tetragonal Rh2Ni4In2BC (I4/mmm, no. 139)
functional: PBEsol+DMFT
largest lasting moment of a d shell in the paramagnet: 0.081 μB
largest instantaneous moment of a d shell: 1.210 μB
mass enhancement of the quasiparticles: 1.237

tetragonal K2MnCl4Br2 (I4/mmm, no. 139)
functional: PBEsol+DMFT
largest lasting moment of a d shell in the paramagnet: 3.298 μB
largest instantaneous moment of a d shell: 3.505 μB

Sr4CoAu (P4/mmm)
functional: PBEsol+DMFT
largest lasting moment of a d shell in the paramagnet: 0.676 μB
largest instantaneous moment of a d shell: 1.262 μB
mass enhancement of the quasiparticles: 1.889

tetragonal Sc2NiZn (P4/mmm, no. 123)
functional: PBEsol+DMFT
largest lasting moment of a d shell in the paramagnet: 0.070 μB
largest instantaneous moment of a d shell: 1.020 μB
mass enhancement of the quasiparticles: 1.078

BaCoS2O8 (C2/m)
functional: PBEsol+DMFT
largest lasting moment of a d shell in the paramagnet: 2.883 μB
largest instantaneous moment of a d shell: 2.904 μB

tetragonal VSe4 (P4/mcc, no. 124), in the unit cell of NbSe4
functional: PBEsol+DMFT
largest lasting moment of a d shell in the paramagnet: 0.458 μB
largest instantaneous moment of a d shell: 1.887 μB
mass enhancement of the quasiparticles: 1.455

trigonal TiSn3SSe7 (P3m1, no. 156)
functional: PBEsol+DMFT
largest lasting moment of a d shell in the paramagnet: 0.047 μB
largest instantaneous moment of a d shell: 1.437 μB

rhombohedral Zr2VW (R-3m, no. 166)
functional: PBEsol+DMFT
largest lasting moment of a d shell in the paramagnet: 2.364 μB
largest instantaneous moment of a d shell: 2.803 μB